DFT results

[TPSS] cubic Ag3BiSe4 (space group P-43m): calculated band-gap energy = 0.0 eV